Calculated properties

Calculations on a Si dangling bond (backed by three Si, a centre of the Pb family) near the interface of SiO2 on Si(001) (0.9 Å into the Si from interface 1, total charge 0, reaction: Si-H + HF → Si-F + H2) with r2SCAN meta-GGA (remark: one path at one site in one model; not checked against measurements) yield a relative energy of the initial configuration (zero: neutral passivated defect alone + gaseous HF) of -0.03 eV, an E(TS) w.r.t. isolated passivated site (q = 0) + gas-phase HF of 1.38 eV, a product-state energy referenced to the isolated neutral passivated defect and gaseous HF of -0.86 eV and a reaction energy from isolated reactants to isolated products of -0.96 eV. Calculations on an As dangling bond (back-bonds to one As, one Ga and one In) near Al$_2$O$_3$ on In$_{0.5}$Ga$_{0.5}$As(001) with an As-terminated surface (1.4 Å into the In0.5Ga0.5As from interface 2, the lower As-terminated (001) face of In0.5Ga0.5As against Al2O3, total charge 0, reaction: among the atoms of As-H + HF, a step that breaks As-H, As-H and Al-F and forms As-F and H-H) with HISS (remark: one path at one site in one model; an end point may not be fully relaxed; not checked against measurements) yield a relative energy of the initial configuration (zero: neutral passivated defect alone + gaseous HF) of -1.63 eV. With HSE06 hybrid DFT, we obtain for an unsaturated bond on a Si atom bonded to three C atoms, close to the interface of SiO$_2$ on 4H-SiC(11-20) (0.8 Å into the 4H-SiC from interface 1, total charge 0, reaction: Si-H + HF → Si-F + H2) (remark: one path at one site in one model; an end point may not be fully relaxed; not checked against measurements) a relative energy of the initial configuration (zero: neutral passivated defect alone + gaseous HF) of -0.06 eV, an E(TS) w.r.t. isolated passivated site (q = 0) + gas-phase HF of 2.00 eV, a product-state energy referenced to the isolated neutral passivated defect and gaseous HF of 0.55 eV and a reaction energy from isolated reactants to isolated products of -0.99 eV.